Task: estimate the r2SCAN on HSE06 geometries result for a Ti<sub>Zr</sub> center in monoclinic ZrO<sub>2</sub> in P2<sub>1</sub>/c (charge -1, spin 1/2, about C1 symmetry, nucleus: Zr with 7 O at 2.08 to 2.27 Å, 3.45 Å from the atom with the most spin) (remark: hardly checked against measurements for such a metal; the isotropic part lacks core polarization; in a test radical the isotropic part was over 25% off the all-electron value).
Answer: ⁹¹Zr anisotropic hyperfine coupling constant b (A∥ = a + 2b) 0.21 MHz

Task: estimate the hybrid DFT (HSE06) result for Al<sub>Zr</sub>-N<sub>O</sub> in HfZrO<sub>4</sub> in Pc (polar orthorhombic phase, Hf and Zr in alternate (001) planes, charge -1, spin 1/2, on the O site with 1 Hf and 2 Zr at a mean 2.11 Å, about C1 symmetry, nucleus: Zr with 6 O at 2.02 to 2.35 Å and 1 N at 2.25 Å, 2.25 Å from the atom with the most spin) (remark: the isotropic part lacks core polarization).
Answer: ⁹¹Zr anisotropic hyperfine coupling constant b (A∥ = a + 2b) -0.74 MHz